DFT results

When the Pt(111)/wz-AlN(0001)/Pt(111) heterostructure under short-circuit conditions (8 cation planes thick, fcc Pt strained to fit the film, abrupt single-domain model, with 1/3 N added for each outermost cation at its top interface, at the bottom electrode) is calculated with LDA on r²SCAN+rVV10 geometries (remark: the same calculation in r2SCAN+rVV10 missed its lab check; an electrode reconstructed; includes any change in the interface's bonding), the change in electron barrier height on polarisation reversal (pointing away from the electrode minus towards it) is 0.01 eV.

When an H interstitial in amorphous In-Ga-Sn-Zn-O with atomic ratio In:Ga:Sn:Zn = 2:1:1:2 (S2 (145-atom structural model)) is calculated with HISS + transition-state theory with r²SCAN prefactors (remark: a learned potential made the glass; the activation energy is too high, to judge by measurements on In-Ga-Zn oxides), the Arrhenius Ea of defect diffusivity D, charge +1, 100–400 °C is 1.31 eV and the base-10 logarithm of the diffusivity prefactor D0 in cm²/s in the +1 charge state, 100–400 °C is -1.3.

When a complex of a scandium dopant on a silicon site and a carbon vacancy (ScSi–VC) in 4H-carborundum (4H polytype, charge 0, spin 1/2, on the hexagonal site of C and the quasi-cubic site of Si, about Cs symmetry, nucleus: Si with 3 C at 1.86 to 1.88 Å, with the most spin) is calculated with hybrid DFT (HSE06) (remark: the isotropic part lacks core polarization), the ²⁹Si isotropic hyperfine coupling constant is -217 MHz and the anisotropic part b of the silicon-29 hyperfine interaction (where A∥ = a + 2b) is -42.4 MHz.

When an ordered monolayer of the phosphonic acid C12H27O3P (R-PO(OH)2 → RPO3H* + ½ H2, R = dodecyl) on clean cobalt (0001) surface is calculated with rev-vdW-DF2 (remark: not checked against measurements; a small difference, which magnifies errors), the reaction energy per additional molecule as coverage goes from 3.81 to 4.76 nm⁻² (negative if favourable) is -3.0 eV.

We ran hybrid DFT (HSE06) on a C dangling bond back-bonded to three Si atoms near the interface of SiO₂ on the polar (0001) and (000-1) faces of 4H-SiC (0.8 Å into the 4H-SiC from interface 2, the C face, (000-1), of 4H-SiC against SiO2, total charge 0, reaction: C-H + HCl → C-Cl + H2) (remark: one path at one site in one model; the products have a lower arrangement; not checked against measurements) and found that its ETS − EFS is 1.62 eV.

When a complex of nitrogen at a substitutional site and zinc at a substitutional site (NSi–ZnSi) in Si (elemental silicon) (total magnetic moment 1 μB for q = 0 and 0 μB for q = -1) is calculated with hybrid DFT (HSE06), the generalized coordinate change ΔQ, charge states 0/-1 is 3.06 amu^½ Å and the peak atomic displacement for the 0/-1 charge-state pair is 0.34 Å.

When a germanium dopant on a zirconium site (GeZr) in cubic ZrN (zirconium(III) nitride) (Fm3̄m) (chemical potentials bounded by the elemental phases or spontaneous vacancy formation, competing compounds not considered) is calculated with RPBE on r²SCAN geometries (remark: not checked against measurements), the Ge impurity formation energy in the Zr-rich limit, referenced to bulk Ge is 4.57 eV and the Ge impurity formation energy in the N-rich limit, referenced to bulk Ge is 2.60 eV.

When a titanium dopant on a gallium site (TiGa) in GaP (gallium monophosphide) (charge -1, spin 1, about Td symmetry, nucleus: Ga with 4 P at 2.35 to 2.36 Å, 7.72 Å from the atom with the most spin, mean of 12 alike) is calculated with hybrid DFT (HSE06) (remark: the isotropic part lacks core polarization), the gallium-69 hyperfine parameter along the principal axis of weakest coupling is 1.70 MHz, the gallium-69 hyperfine parameter along the principal axis of second-strongest coupling is 1.72 MHz and the ⁶⁹Ga A-tensor eigenvalue of largest magnitude is 1.91 MHz.

When the reaction O-TaCl2(OH)2* + H2O → O-TaCl(OH)3* + HCl (co-reactant's ligand exchange; following O-H* + TaCl5 → O-TaCl4* + HCl and then O-TaCl4* + H2O → O-TaCl3(OH)* + HCl and then O-TaCl3(OH)* + H2O → O-TaCl2(OH)2* + HCl; the grafted Ta is bonded to one O and one OH of the surface) on α-cristobalite SiO₂(101) slab with 4.9 single Si–OH groups per square nanometer of surface (A_cell = 1.63 nm²) is calculated with r²SCAN+rVV10, the calculated thin-slab band gap with surface states for the starting surface is 4.36 eV and the calculated band gap of the thin slab after the reaction step (surface states included, any gas-phase product removed) is 4.72 eV.

When a Ti atom (bonded to 3 O at 1.85 to 2.17 Å, 3 N at 2.05 to 2.63 Å and 1 F at 2.47 Å; bonded to the added F; 0.9 Å outside the electrode's outer plane) at interstitial F (0.6 Å outside the electrode's outer plane) in a stack of m-phase HfO₂(010) film between TiN(001) contacts with 7.5 added oxygen atoms per square nanometer is calculated with r²SCAN ΔSCF (remark: atoms' shifts narrowly missed their lab check; one small model of the interface; includes a wider rearrangement of the stack; atoms move off their sites), the Ti 2p core-level shift relative to the same atom in the defect-free structure is -0.17 eV.

We ran TASK on an O vacancy near the interface of amorphous Y2O3 on amorphous SiO2 (1.3 Å into the amorphous SiO2 from interface 1, at a site bonded to 2 Si + 1 Y) (remark: one site in one model; a metastable level in HSE06; includes a wider rearrangement of the stack; not converged with the cell's size; the same calculation in HSE06 missed its lab check) and found that its +2/+1 trap level above the valence band edge of amorphous Y₂O₃ is 2.19 eV and its +1/0 trap level above the valence band edge of amorphous Y₂O₃ is 0.69 eV.

When a cobalt dopant on a titanium site (CoTi) in anatase titanium(IV) oxide (charge -1, spin 2, about Cs symmetry, nucleus: Ti with 6 O at 1.92 to 1.99 Å, 3.7 Å from the atom with the most spin) is calculated with r²SCAN on HSE06 geometries (remark: not checked against measurements), the quadrupole coupling constant eQV_zz/h for titanium-47 is -2.80 MHz.

When the aqueous-phase reaction of NH₂O⁻ with SiF₃-SiH₃ (Si cluster model) that breaks the Si-Si bond (plus 3 explicit H2O, etchant conc. 1 M, proceeding associatively) is calculated with PBE0-D3(BJ)/SMD//B3LYP-D4 (remark: this method missed its lab check; no saddle was found, so a constrained structure stands in for it), the ΔG of TS1 for Si-N bond formation at 25 °C with respect to the separate reactants is 42.2 kJ mol⁻¹.

When ordered Te-for-Mo substitution (1 per 16 Mo sites) in Mo (molybdenum) (Im3̄m) (charge-neutral Mo₁₅Te cell with Pm-3m symmetry, uniaxial tensile loading along [100], all other stress components relaxed to zero) is calculated with DFT (r2SCAN), the strain energy at 1% tensile strain is 1.5 meV/atom, the strain energy at 2.5% tensile strain is 9.0 meV/atom, the strain energy at 5% tensile strain is 33.9 meV/atom, the strain energy at 7.5% tensile strain is 71.6 meV/atom, the strain energy at 10% tensile strain is 118.8 meV/atom and the strain energy at 12.5% tensile strain is 171.4 meV/atom.

We ran r²SCAN-D4//ωB97X-D3(BJ) on the gas-phase abstraction Pt(MeCp)(CH3)3 + Br → Pt(MeCp)(CH2)(CH3)2 + HBr (remark: the same calculation in ωB97M-V missed its lab check on transition metals' reaction enthalpies) and found that its 298 K reaction enthalpy is 29.7 kJ mol⁻¹.

We ran HSE06 on r²SCAN geometries on a Ga atom (with a share of the trapped electrons; neighbours O at 1.92, 1.93 and 1.96 Å; nearest metal Ga at 2.39 Å; 3.39 Å from the defect) at interstitial H (charge -1; as a hydroxyl; nearest metals Ga at 2.5 Å, Ga at 2.5 Å, Ga at 2.5 Å, Zn at 2.6 Å and Ga at 3.2 Å) in amorphous Ga-Zn oxide (Ga:Zn = 5:1) (remark: such values missed their lab check; a learned potential made the glass; metals trap two of the electrons) and found that its ⁷¹Ga quadrupolar coupling constant C_Q is -31.9 MHz and its asymmetry parameter η of the electric field gradient tensor is 0.17.

When a complex of a fluorine dopant on an oxygen site and a scandium dopant on a hafnium site (FO–ScHf) in orthorhombic HfO₂ (hafnium dioxide) (Pca2₁) (charge -1, spin 1/2, on the O site with 3 Hf at a mean 2.10 Å, about C1 symmetry, nucleus: Hf with 7 O at 2.06 to 2.25 Å, 3.44 Å from the atom with the most spin) is calculated with r²SCAN on HSE06 geometries (remark: this charge is never the stable one; the electron may be partly the host's own), the N↑ − N↓ in the atom's Voronoi cell is 0.060 electrons.

We ran HISS on a rhodium dopant on a titanium site (RhTi) in tetragonal strontium titanium oxide (total magnetic moment 3 μB for q = +2 and 2 μB for q = +1) (remark: depends on the cell's size; may include a distortion of the host itself; from an extrapolated curve; such barriers missed their lab check, and real ones can be far lower) and found that its classical barrier for electron capture at charge state +2 (configuration-coordinate diagram) is 1.96 eV.

We ran r²SCAN on HSE06 geometries on a vanadium dopant on a gallium site in β-gallia (C2/m) (charge +1, spin 1/2, on the Ga site with 6 O at a mean 2.00 Å, about Cs symmetry, nucleus: V with 6 O at 1.87 to 2.07 Å, part of the defect and with the most spin) (remark: transition-metal guests' couplings missed their lab check; the orbital term is left out, and may be large) and found that its A_iso(⁵¹V) is -85.3 MHz and its ⁵¹V anisotropic hyperfine coupling constant b (A∥ = A_iso + 2b) is -99.9 MHz.

We ran DFT (r2SCAN) on a complex of an aluminum dopant on a silicon site and a silicon-on-nitrogen antisite (AlSi–SiN) in β-trisilicon tetranitride (N site surrounded by 3 Si atoms averaging 1.74 Å away, m_tot(q = 0) = 0 μB, m_tot(q = -1) = 1 μB, q = 0 not in its ground-state configuration) (remark: one charge is never the lowest (negative U); the pair isn't bound at some charges; such values missed their lab check) and found that its reorganization energy in charge state 0, from the optimized geometry of charge state -1 is 1.12 eV, its S (q = 0, from the q = -1 geometry) is 23, its effective phonon energy at charge 0, 0/-1 configuration coordinate is 42 meV, its reorganization energy in charge state -1, from the optimized geometry of charge state 0 is 1.26 eV, its S (q = -1, from the q = 0 geometry) is 28 and its effective phonon energy at charge -1, 0/-1 configuration coordinate is 40 meV.

We ran DFT (r2SCAN) on an O atom (of a hydroxyl; neighbours Zn at 2.05 Å (which has 4 O), Zn at 2.08 Å (4 O), In at 2.48 Å (5 O); H at 0.968 Å; 0.97 Å from the defect) at an O vacancy holding two H (charge +2; as one H on metal and a hydroxyl; the missing O was bonded to 1 In, 1 Ga and 2 Zn; nearest metals Ga at 1.9 Å, Zn at 2.0 Å, In at 2.6 Å, Ga at 3.3 Å and Zn at 3.5 Å) in amorphous In-Ga-Zn-O (In:Ga:Zn = 1:1:4) (remark: such values missed their lab check; a learned potential made the glass; the structure isn't a minimum in HSE06) and found that its ¹⁷O quadrupolar coupling constant C_Q is -6.56 MHz and its asymmetry parameter η of the electric field gradient tensor is 0.64.

We ran HISS + transition-state theory with r²SCAN prefactors on a V_O+2H complex in a-InGaZnO (In:Ga:Zn = 1:3:2) (site-averaged) (remark: a learned potential made the glass; not checked against measurements; leaves out hops that are too fast for the theory, which lowers the mean) and found that its common logarithm of the jump frequency in s⁻¹ for the lowest-barrier H migration step among metal cations, charge state 0, at 250 °C is 5.3 and its common logarithm of the jump frequency in s⁻¹ for the lowest-barrier H migration step among metal cations, charge state 0, at 400 °C is 7.1.

When one impact of a neutral 25 eV Ne atom on Cl-terminated Si₀.₅Ge₀.₅(100)-(2×1) (one Cl per dimer atom) (θ = 0°, impact point 0.1 Å from the uppermost Si atom, impact parameter 0.64 Å to an Cl at +1.9 Å and 0.10 Å to an Si at 0 Å relative to the top, Ts = 0 K, depth positive below the highest host atom, negative above) is calculated with r²SCAN molecular dynamics (remark: one trajectory, not a mean), the ΔE_pot at 0.8 fs is 0.01 eV, the ΔE_pot at 5 fs is 0.14 eV, the ΔE_pot at 9.3 fs is 1.81 eV, the ΔE_pot at 14 fs is 10.64 eV, the ΔE_pot at 16.5 fs is 13.34 eV and the ΔE_pot at 22.2 fs is 4.40 eV.

We ran optB88-vdW//rev-vdW-DF2 on the splitting of adsorbed MoF₆ into adsorbed MoF₅ and one F adatom on the Si-terminated (112) face of tetragonal MoSi₂ precovered with fluorine at an areal density of 7.3 atoms/nm² (slab cell with a surface area of 1.24 nm²) (remark: the same calculation in rev-vdW-DF2 missed its lab check on clean surfaces' barriers; the surface itself rearranges; the layer rearranges into a higher form than its reference, and a lower one may exist; may include a further rebuilding of the surface; the saddle is mainly another motion than the bond's breaking; the clean surface's value is doubtful) and found that its TS energy shift, covered minus clean surface, gas-referenced is 1.49 eV.

When a ruthenium dopant on a tin site (RuSn) in rutile tin(IV) oxide (charge 0, spin 1, about D2h symmetry, nucleus: O with 1 Ru at 2.01 Å and 2 Sn at 2.07 Å, 2.01 Å from the atom with the most spin, mean of 4 alike) is calculated with hybrid DFT (HSE06), the ¹⁷O HFC principal value Aii (lowest in magnitude) is 2.74 MHz, the ¹⁷O HFC principal value Aii (second largest in magnitude) is 4.46 MHz, the ¹⁷O A-tensor eigenvalue of largest magnitude is -13.8 MHz and the A_iso^core(¹⁷O) is 3.70 MHz.

When the reaction HCl* → Cl* + H* on Si-terminated MnP-type RhSi(011) (axes b < a < c) precovered with 8.8 Cl per nm² (slab cell with a surface area of 1.58 nm²) is calculated with harmonic transition-state theory on optB88-vdW//rev-vdW-DF2 (remark: the same calculation in rev-vdW-DF2 missed its lab check on clean surfaces' barriers; the saddle has no imaginary mode on a rigid slab), the log10 of the forward rate constant in s⁻¹ at 200 °C is 7.0, the log10 of the forward rate constant in s⁻¹ at 300 °C is 8.0, the log10 of the forward rate constant in s⁻¹ at 400 °C is 8.7 and the log10 of the reverse rate coefficient in s⁻¹ per surface site at 300 °C, for unit coverages of the reacting species is 3.3.

We ran ωB97X-D3(BJ) on the transition state of the gas-phase silylation Ir(EtCp)(CO)2 + SiH4 → Ir(SiH3)(CO)2 + EtCpH (singlet path, step 1 of 2; EtCpH: 1-ethylcyclopentadiene) and found that its magnitude of the imaginary wavenumber is 104 cm⁻¹, its length of the additional Ir-H bond between the two reactants is 1.88 Å, its bond order (Mayer) of the additional Ir···H bonding interaction between the reactants is 0.18 and its sum of Hirshfeld charges on the atoms of the first reactant is 0.01 e.

When an O atom (bonded to C) of intact adsorbed CoCp(CO)2 on bare GaN (101̄0) substrate (θ = 1.01 nm⁻²) is calculated with r²SCAN ΔSCF on r²SCAN+rVV10 geometries (remark: its lab check passed, but had no case like this), the O 1s BE (vs. E_vac of the adsorbate-free surface, one-point calibration to experiment) is 538.30 eV.

When a vanadium dopant on a magnesium site in MgO (magnesium monoxide) (total magnetic moment 2 μB for q = +1 and 3 μB for q = 0) is calculated with HISS, the generalized coordinate change ΔQ, charge states +1/0 is 1.11 amu^½ Å and the peak atomic displacement for the +1/0 charge-state pair is 0.10 Å.

We ran HSE06 on r²SCAN geometries on an In atom (bonded to 5 O; to 6 O without the defect; 3.65 Å from the defect) at an O vacancy with one H 2.2 Å away (charge -1; as H on metal; the missing O was bonded to 1 In, 1 Ga and 2 Zn; the metals nearest to the vacant site are Ga at 1.7 Å, Zn at 1.8 Å, Zn at 2.3 Å, In at 2.4 Å and Zn at 2.9 Å) in amorphous InGaZnO4 (cooled at 3 K/ps) (remark: such values missed their lab check, which had only other elements; a learned potential made the glass; metals trap two of the electrons, and in HSE06 such forms are almost never as stable as charge +1) and found that its quadrupole coupling constant C_Q of ¹¹⁵In is -285 MHz.

When the 3C polytype of SiC (F-43m) with manganese substituting for 3.12% of the carbon at a dopant density of 1.5×10²¹ cm⁻³ (supercell with periodic neutral dopants, lattice constants from r2SCAN for the undoped host, m site, no spin-orbit) is calculated with LAK on r²SCAN geometries (remark: not checked against measurements; another form is close in energy, and other methods may prefer it; the valence band edge is ill-defined), the calculated ⟨EIB⟩ − EV of the lowest minority-spin gap impurity band is 0.36 eV, the calculated bottom of the lowest in-gap impurity band (minority spin) above the VBM is 0.16 eV, the calculated top of the lowest minority-spin impurity band in the gap above the valence band edge is 0.55 eV, the occupancy of the lowest minority-spin impurity band in the band gap is 100 %, the Mn-projected weight of the lowest spin-minority gap impurity band is 52 % and the contribution from atoms neighbouring the Mn impurity to the lowest-lying minority-spin defect band in the gap is 16 %.

When an O atom (neighbours Ga at 1.84 Å (which has 3 O), Ga at 1.86 Å (4 O), Zn at 2.05 Å (5 O); 2.75 Å from the defect) at an O vacancy holding one H (charge 0; as H on metal; the missing O was bonded to 2 Ga and 1 Zn; nearest metals Ga at 1.7 Å, Ga at 1.9 Å, Zn at 2.6 Å, Ga at 3.0 Å and Ga at 3.2 Å) in amorphous In-Ga-Zn-O (In:Ga:Zn = 1:2:1) is calculated with DFT (r2SCAN) (remark: not checked against measurements; a learned potential made the glass; it may ionize in a larger cell; this form is never the stable one in HSE06), the ¹⁷O Fermi contact term is -39.9 MHz, the smallest-magnitude principal component of the oxygen-17 hyperfine interaction is -29.4 MHz, the principal ¹⁷O HFCC (middle in magnitude) is -29.8 MHz and the ¹⁷O hyperfine tensor eigenvalue of greatest magnitude is -60.5 MHz.